Calculated properties

[LAK on r2SCAN geometries] O-site-doped ZnO (P63mc, [I]/([I]+[O]) = 2.78%, N_I = 1.2×10²¹ cm⁻³), periodic dopants in the neutral charge state, lattice vectors of the r2SCAN-relaxed undoped host, spin-orbit effects omitted (remark: the same calculation in HSE06 missed its lab check): calculated carrier-induced bandgap shift at matched electron density (undoped host, uniform neutralising background) = -0.009 eV, increase in the optical gap ΔEg,opt (undoped host, equal electron density in jellium) = 1.313 eV, optical mass m_opt with the donors replaced by host atoms and jellium at the same free-electron count = 0.469 mₑ, unscreened ωp of the jellium-compensated pristine host at equal electron concentration = 1.86 eV
[rev-vdW-DF2] single S-for-Mo substitution in the uppermost atomic plane of Mo(100) (remark: this method missed its lab check on pure metals; run without spin, though it may be magnetic; metastable, as the impurity lies lower away from the site): substitutional formation energy E_f (μ_S from gaseous H₂S minus H₂, μ_Mo from bulk solid Mo) = -2.15 eV, energy change on moving the impurity to this site from an equivalent site 4.6 Å below the surface = -3.63 eV
[HSE06 ΔSCF on r2SCAN geometries] amorphous oxide with a metal composition of In:Ga:Zn = 3:1:1, O atom (neighbours Ga at 1.87 Å (which has 4 O), In at 2.20 Å (5 O), In at 2.26 Å (3 O), In at 2.43 Å (6 O); 3.08 Å from the defect) at an O vacancy (charge 0; the missing O was bonded to 2 In and 1 Zn; nearest metals In at 1.3 Å, In at 2.2 Å, Zn at 2.8 Å, Ga at 3.2 Å and In at 3.5 Å) (remark: not checked against measurements; a learned potential made the glass; includes a lasting rearrangement of the glass): ΔEB(O 1s) with respect to the pristine-film O average = 0.58 eV
[r²SCAN] alpha-Al₂O₃, gallium substituting for aluminum next to a missing oxygen atom, charge state +2: O Bader charge averaged over 2 atoms located 3.2 Å from the center of the defect = -1.68 e, Bader charge on a single Al atom at 3.4 Å from the defect centre = 2.52 e, O Bader charge averaged over 2 atoms located 3.6 Å from the center of the defect = -1.68 e, Bader charge on a single O atom at 3.7 Å from the defect centre = -1.68 e
[RPBE] one Co adatom on pseudomorphic 2 ML Co/Cu(111) (remark: not checked against measurements; the added element's arrangement is assumed): ΔE_hop, easy direction = 0.100 eV
[a collision-limit estimate on ωB97M(2)//PBE0-D3(BJ) with Lindemann falloff] gas-phase reaction BF3 → BF2 + F (remark: not checked against measurements): upper bound on the rate constant as log10(k/s⁻¹), 300 °C, 100 Pa N₂ = -50.4
[r²SCAN] Cl_Si substitutional defect at the coincidence-site-lattice interface of Si-terminated CoSi₂(111) and Ti(0001), most stable site, 1 solute atom per 0.86 nm² of interface area, commensurate at 7:12 surface cells, rotation 10.9°, ε(Ti) = -2.2% and -2.2% (remark: an idealized interface, with no sites tried inside the Ti; the partner has distorted; the host has moments that may be an artifact; the interface was relaxed in a higher electronic state): shortest Cl-Ti distance from the solute = 2.30 Å, shortest Cl-Co distance from the solute = 2.47 Å, shortest Cl-Si distance from the solute = 3.16 Å, Hirshfeld magnetic moment of the Cl solute = 0.01 μ_B, Voronoi cell volume of the Cl solute = 13.7 Å^3
[ωB97M-V//ωB97X-D3(BJ)] appearance of Cl⁺ from gaseous ZnCl(OAc) under electron impact (co-products: Zn(OAc) + 2 e⁻) (remark: not checked against measurements): reaction threshold energy from thermochemistry at 0 K = 17.45 eV
[PBEsol on HSE06 geometries] monoclinic Ga₂O₃, nitrogen interstitial, charge 0, spin 1/2, about C1 symmetry, nucleus: O with 1 N at 1.32 Å and 1 Ga at 1.90 Å, 1.32 Å from the atom with the most spin: isotropic hyperfine parameter a for ¹⁷O = -16.1 MHz, anisotropic ¹⁷O hyperfine coupling constant b (A∥ = a + 2b) = -45.0 MHz, local spin population from Voronoi analysis = 0.258 electrons
[HSE06 ΔSCF] a-ZrO₂ on a-Al₂O₃, O atom (bonded to 1 Al at 1.84 Å and 2 Zr at 2.06 to 2.10 Å; 1.7 Å from the defect's centre; 1.3 Å into the amorphous ZrO2 from the interface) at an O vacancy (charge +2; 1.7 Å into the amorphous ZrO2 from the interface) in a stack (remark: atoms' shifts narrowly missed their lab check; one small model of the interface; includes a wider rearrangement of the stack): oxygen 1s binding energy minus its average over the interior of the amorphous ZrO₂ lacking the defect = 0.89 eV
[HISS] interstitial O in amorphous In-Ga oxide (In:Ga = 1:1), at a site where it rests at charge 0 as a peroxide ion, with O bonded to Ga at 1.90 Å, In at 2.43 Å, and O bonded to In at 2.12 Å, In at 2.14 Å (remark: a learned potential made the glass; not checked against measurements, and a related check on crystals missed; one site in one model): charge-state transition level (0/-2) under the CBM = 1.07 eV, charge-state transition level (0/-2) referenced to the VBM = 2.44 eV
[r2SCAN ΔSCF on r2SCAN+rVV10 geometries] amorphous SiO₂ with 4.1 OH groups/nm², N atom (bonded to 2 C and Hf; one of 3 alike) of intact adsorbed Hf(NEtMe)4, adsorption density 0.69 nm⁻² (remark: its lab check passed, but had no case like this; one small patch, and a learned potential made the glass; the surface is metastable, as it has a lower form; at best metastable, as a reacted form is lower): binding energy Eb of the nitrogen 1s level with respect to the vacuum level of the surface without adsorbates (calibrated to one measured line) = 403.01 eV
[B3LYP-D4/C-PCM] Si-Ge bond oxidation in an aqueous medium with HO₂⁻ as the oxidant (SiGe represented by a SiH(OH)₂-GeH₃ cluster), 3 additional explicit water molecules, 1 M etchant, stepwise oxidation (remark: this method missed its lab check; ωB97M-V's barriers for Ge and SiGe are far above those from measured etch rates): Gibbs energy change at 25 °C on going from the structure at the foot of the ωB97M-V barrier to the one at its top = 45.4 kJ mol⁻¹
[r²SCAN] Pca2_1 Hf₀.₅Zr₀.₅O₂:W with 6.25% W and 3.12% charge-compensating vacancies, both on the cation sublattice, zero stress, one Zr₁₅Hf₁₄W₂O₆₄ special quasirandom structure (SQS): ⟨ε^S⟩, static relative permittivity = 25.7, low-frequency dielectric constant along [100], the long axis, at constant strain = 22.2, ε22^S (static) = 26.3, static relative permittivity εr along the polar c-axis at constant strain = 28.5
[GGA-PBEsol] zinc-blende InP (space group F-43m), Si migration by the interstitial mechanism, path: the lowest for long-range travel, charge +2: diffusion energy barrier = 1.46 eV
[r2SCAN+rVV10] F adsorbed on clean cubic TaN(100), coverage 1.3 nm⁻², surface unit cell of 0.77 nm² (remark: the starting surface has a lower form): initial-state mean Bader charge of the surface tantalum atoms that go on to bond 1 added F = 1.90 e, mean atoms-in-molecules (AIM) Bader charge after the modification for surface Ta having 1 added F in its coordination shell = 2.30 e, average initial length of the Ta–N back bonds left unbroken by the modification, for surface Ta atoms that bond to 1 added F = 2.189 Å, average backbond length to N after the modification for surface Ta bound to 1 of the added F (intact backbonds only) = 2.226 Å